Calculated properties

Task: estimate the GGA-PBEsol result for tetragonal (P42/nmc) Hf0.5Zr0.5O2:Ba with Ba at a cation-site fraction of 6.25% and compensating V_O at an O-site fraction of 3.12% (film constrained in plane to the (001) net of the polar phase, biaxially strained by 0%, own lowest-energy orientation, alloy modeled by one Hf15Zr15Ba2O62 SQS) (remark: the same calculation in r2SCAN+rVV10 missed its lab check; the tetragonal cell is distorted, and is tetragonal only on average).
Answer: energy difference from the polar Pca2_1 film, E − E_film(Pca2_1) 8.4 meV per formula unit

Task: estimate the binary-encounter-Bethe (BEB) theory on Hartree-Fock orbitals with an ωB97M-V threshold result for gaseous InCp (name: (cyclopentadienyl)indium) (remark: this method missed its lab check).
Answer: peak electron-impact TICS 15.5 Å²

Task: estimate the PBEsol ΔSCF on HSE06 geometries result for an Al atom (bonded to 4 N at 1.80 to 2.00 Å; 1.8 Å from the defect's centre; 1.3 Å into the Al0.25Ga0.75N from the interface at the N face (000-1) of Al0.25Ga0.75N) at an N dangling bond (backed by two Al and one Ga) (charge -1; 0.9 Å into the Al0.25Ga0.75N from the interface at the N face (000-1) of Al0.25Ga0.75N) in a stack of Al0.25Ga0.75N with Si3N4 films on its polar faces (remark: atoms' shifts narrowly missed their lab check; one small model of the interface; the frozen core made Al's shifts 12% off in test molecules).
Answer: Al 2p core-level shift (CLS) from the mean binding energy inside the Al0.25Ga0.75N in the absence of the defect -0.37 eV, initial-state (IS) core-level shift ΔE_IS of Al 2p, with the mean binding energy inside the defect-free Al0.25Ga0.75N taken as zero -0.39 eV and total Al 2p BE shift minus its initial-state part (ref. mean line inside defect-free Al0.25Ga0.75N) 0.02 eV

Q: What does RPBE//rev-vdW-DF2 give for the reaction Al(CH3)3* → Al(CH3)2* + CH3* on Al/Co-terminated CoAl(110) precovered with 6.6 Cl per nm² (0.91 nm² cell) (remark: this method puts whole depositions too far uphill)?
A: The reaction energy at infinite separation of the adsorbed species is -0.11 eV.

Q: What does harmonic transition-state theory on rev-vdW-DF2 give for the reaction Al(N(CH3)2)3I* → Al(N(CH3)2)2I* + N(CH3)2* on Al/Cu-terminated θ-CuAl2(101) (remark: this method missed its lab check on barriers)?
A: The log10(k_f/s⁻¹) at 200 °C is 11.6, the log10(k_f/s⁻¹) at 300 °C is 11.8, the log10(k_f/s⁻¹) at 400 °C is 12.0 and the common logarithm of the rate constant of the back reaction in s⁻¹ per site, at 300 °C and unit coverages is 5.6.

Q: What does HISS give for interstitial O near the SiO2/Si0.75Ge0.25(110) interface, with the Si0.75Ge0.25 strained to Si (9.2 Å into the Si0.75Ge0.25 from interface 2, bonded to 2 Si at charge 0, Fermi level at the VBM of Si0.75Ge0.25, against O2 molecules) (remark: one site in one model; not checked against measurements)?
A: The ΔH_f (q = 0) is -2.92 eV.

Q: What does RPBE on r2SCAN geometries give for vacancy-mediated lanthanum diffusion in NbB2 [P6/mmm] (Nb-site substitutional–vacancy pair, vacancy also on the Nb site) (remark: the same calculation in r2SCAN missed its lab check)?
A: The activation energy of diffusion at a fixed vacancy concentration is 5.53 eV.

Task: estimate the HSE result for Sb on Sn's site next to a vacancy of Sn in rutile SnO2 [P42/mnm] (charge -2, spin 1/2, about C1 symmetry, nucleus: Sb with 6 O at 1.88 to 2.07 Å, part of the defect, 5.11 Å from the atom with the most spin) (remark: not fully relaxed; the isotropic part lacks core polarization).
Answer: isotropic HFCC a_iso of antimony-121 -0.81 MHz and axial hyperfine parameter b of ¹²¹Sb (A∥ = A_iso + 2b) 0.15 MHz